With PBEsol+DMFT at 600 K, we obtain for orthorhombic Mn$_{2}$GeO$_{4}$ (Cmcm) (double counting: following, kelvin: 600) a magnetic-ion contribution to the states at the poorer edge of the DMFT gap (0 if there is no gap or a wide band sets it) of 0.0 % and a mean long-time local moment on manganese in dynamical mean-field theory of 4.8 Bohr magnetons. Calculations on orthorhombic OsMn$_{2}$ (Pnma) (double counting: fixed, kelvin: 600) with PBEsol+DMFT at 600 K with a fixed double counting yield a magnetic-ion contribution to the states at the poorer edge of the DMFT gap (0 if there is no gap or a wide band sets it) of 0.0 %.